DFT results

Q: What does HSE06 hybrid DFT give for threefold vacancy beside Ti and Al in HfO2 at Δμ(O) = −0.4 eV?
A: The depth of the first electron is 2.32 eV, the correlation energy U is 1.31 eV and the binding energy is 1.78 eV.